Calculated properties

Crystal; System; Functional; Remark; Relative energy of the reversed state (initial state = 0, dopants not redistributed) [meV per formula unit]; c-axis spontaneous polarization, half the polarization change on switching [μC/cm²]
polar orthorhombic (Pca21) HfO2 with Mg on 3.12% of the cation sites, compensating vacancies on 1.56% of the O sites and uncompensated vacancies on 1.56% of the O sites; stress-free, one quasi-random Hf31MgO62 cell, uniform polarization reversal with the polar and spacer layers swapping roles; DFT (PBEsol); not checked against measurements; 22.5; 54.2
Mg,Ta-codoped polar orthorhombic Hf0.5Zr0.5O2 (Pca2₁) with 6.25% Mg and 12.5% Ta on the cation sites; fully relaxed at zero stress, one Hf13Zr13Ta4Mg2O64 special quasirandom structure, uniform switching path that exchanges the polar and spacer layers; DFT (LDA); not checked against measurements; 0.7; 55.8
Pca2₁ Hf0.5Zr0.5O2 with 3.12% Y on cation sites and 1.56% H on anion sites; fully relaxed at zero stress, one Zr16Hf15YO63H special quasirandom structure, uniform switching path that exchanges the polar and spacer layers; r2SCAN+rVV10; not checked against measurements; 10.7; 52.3
Y-doped polar orthorhombic HfO2 (Pca2₁) with Y on 6.25% of cation sites and charge-compensating vacancies on 1.56% of O sites; (111) film, +1% biaxial strain, Hf30Y2O63 SQS cell, homogeneous polarization switching with polar and spacer layers interchanged; DFT (r2SCAN); not checked against measurements; 12.7; 44.2
Sc,Mo-codoped polar orthorhombic HfO2 (Pca2₁) with 6.25% Sc and 3.12% Mo on the cation sites; fully relaxed at zero stress, one Hf29Sc2MoO64 special quasirandom structure, uniform switching path that exchanges the polar and spacer layers; DFT (r2SCAN); not checked against measurements; 2.2; 51.6
polar orthorhombic (Pca2_1) ZrO2, Sc on 6.25% of cation sites, compensating O vacancies on 1.56% of O sites, uncompensated O vacancies on 3.12% of O sites; zero stress, one Zr30Sc2O61 SQS supercell, coherent switching path through the t-phase; DFT (r2SCAN); not checked against measurements; 10.2; 47.0
Gd-doped polar orthorhombic HfO2 (Pca2₁) with Gd on 6.25% of cation sites and charge-compensating vacancies on 1.56% of O sites; (001) film, +2% biaxial strain, Hf30Gd2O63 SQS cell, homogeneous polarization switching with polar and spacer layers interchanged; r2SCAN+rVV10; not checked against measurements; 11.5; 41.4
polar orthorhombic (Pca21) HfO2 with N on 3.12% of the anion sites and compensating vacancies on 1.56% of the O sites; (111) film at +2% biaxial strain, Hf32O61N2 cell, uniform polarization reversal with the polar and spacer layers swapping roles; DFT (LDA); not checked against measurements; 28.6; 49.1